DFT results

| Compound | Space group | Method | Result |
|---|---|---|---|
| NaPb2MnF11 | C2/m | r2SCAN+U | volume 15.2 Å³ per atom |
| Nb13Au3 | Pmmm | r2SCAN meta-GGA | reflectance (450 nm) 63 %; reflectance (550 nm) 65 %; reflectance (633 nm) 66 %; reflectance (650 nm) 66 % |
| La5Sb3Br | P6_3/mcm | r2SCAN+rVV10 | plasma frequency 2.29 eV; rms Fermi velocity 3.23 ×10⁵ m/s; resistivity times mean free path 33.5 ×10⁻¹⁶ Ω m²; lowest plasma frequency 1.69 eV; highest plasma frequency 3.16 eV; resistivity times mean free path along best axis 18.7 ×10⁻¹⁶ Ω m² |
| KYb(SO4)2 | P-1 | r2SCAN meta-GGA | electron density of states mass 12 m_e; effective density of conduction states at 300 K 1.1e+21 per cm³; distance to the next conduction band of its spin 0.00 eV; hole mass 9.7 m_e; hole density of states mass 7.7 m_e; effective density of valence states at 300 K 5.4e+20 per cm³ |
| Li16Ta2ON8 | R-3 | HSE06 hybrid DFT | calculated band gap 4.50 eV |
| TiV2Mo | P4/mmm | r2SCAN meta-GGA | wavelength (dip in reflectance) 420 nm; reflectance (dip in reflectance) 54 % |
| Ca2Cu2Zn | Immm | r2SCAN meta-GGA | volume 20.7 Å³ per atom |
| Nb4RuIr3 | Pmmm | r2SCAN meta-GGA | absorption of a small sphere in water (400 to 700 nm) 7.8 μm²/μm³; absorption of a small sphere in water (700 to 1350 nm) 6.3 μm²/μm³ |